rev-vdW-DF2 predicts that HfTiZrS3Se3 in R3 has an energy of mixing from Hf2ZrS3Se3 and Ti2ZrS3Se3 in the R3 structure of 6.772 meV/atom.